{"formula": "the gas-phase ligand exchange BBr3 + SiH2I2 → BBr2I + SiH2BrI", "xc": "ωB97X-D3(BJ)", "B-I distance (new bond in the first product) [Å]": 2.10, "B-I Mayer bond order (new bond in the first product)": 1.35, "Hirshfeld charge on the B in the first product [e]": 0.06, "Si-Br distance (new bond in the second product) [Å]": 2.20, "Si-Br Mayer bond order (new bond in the second product)": 1.17, "Hirshfeld charge on the Si in the second product [e]": 0.27}